Calculated properties

1. NaYAg3Sc3Se8 (R-3m, no. 166): r2SCAN ρ_calc 5.50 g/cm3, ΔE vs. competing phases 40 meV per atom, atomisation energy per atom 4.30 eV per atom
2. RbBiSb (C2/m, no. 12): r2SCAN ρ_calc 5.31 g/cm3, atomisation energy per atom 2.23 eV per atom
3. monoclinic copper germanium sulfide (Cc, no. 9): r2SCAN ρ_calc 4.48 g/cm3, ΔE vs. competing phases 9 meV per atom, atomisation energy per atom 3.83 eV per atom [measured: density 4.36 g/cm³]
4. Na2TlW2Mo2O12 (P4_2/nnm, no. 134): PBEsol ρ_calc 7.15 g/cm3, ΔE vs. competing phases 39 meV per atom, N(E_F) 0.18 per eV per atom
5. Pt5Te6 (P-31c, no. 163): r2SCAN+D4 ρ_calc 11.37 g/cm3, ΔE vs. competing phases 167 meV per atom, N(E_F) 0.56 per eV per atom
6. Ba4SrFeW2O12 (P2/m, no. 10): r2SCAN+U ρ_calc 7.07 g/cm3, ΔE vs. competing phases 27 meV per atom
7. BaMoO3 (P4/mmm, no. 123): r2SCAN+U ρ_calc 6.86 g/cm3, ΔE vs. competing phases -51 meV per atom [measured: BaMoO3 (cubic perovskite, Pm-3m): density 7.08 g/cm³ (theoretical density)]
8. KNbS2 (P2_1/m, no. 11): r2SCAN+rVV10 ρ_calc 4.00 g/cm3, ΔE vs. competing phases 60 meV per atom, atomisation energy per atom 4.83 eV per atom, N(E_F) 0.18 per eV per atom
9. CaAl2Se4 (Cccm, no. 66): r2SCAN+rVV10 ρ_calc 3.90 g/cm3, ΔE vs. competing phases 6 meV per atom, atomisation energy per atom 4.32 eV per atom
10. Sr3LaBi3 (C2): r2SCAN+rVV10 ρ_calc 6.73 g/cm3, ΔE vs. competing phases -31 meV per atom, atomisation energy per atom 3.72 eV per atom
11. RaPt (P63/mmc): r2SCAN ρ_calc 10.76 g/cm3, atomisation energy per atom 4.32 eV per atom, N(E_F) 0.215 per eV per atom
12. TiSCl (Pmmn, no. 59): rev-vdW-DF2 ρ_calc 3.28 g/cm3, ΔE vs. competing phases 16 meV per atom, N(E_F) 0.51 per eV per atom
13. Re3H (R-3c, no. 167): revTPSS ρ_calc 20.53 g/cm3, N(E_F) 0.45 per eV per atom
14. molybdenum dinitride (P-6m2, no. 187): r2SCAN ρ_calc 7.26 g/cm3, ΔE vs. competing phases 41 meV per atom, atomisation energy per atom 5.47 eV per atom
15. mercury ferrite (Fd-3m, no. 227): r2SCAN+U ρ_calc 7.31 g/cm3, ΔE vs. competing phases 64 meV per atom
16. Sc4SnSb3 (Pm-3m, no. 221): r2SCAN ρ_calc 5.40 g/cm3, ΔE vs. competing phases 68 meV per atom, atomisation energy per atom 4.30 eV per atom, N(E_F) 0.28 per eV per atom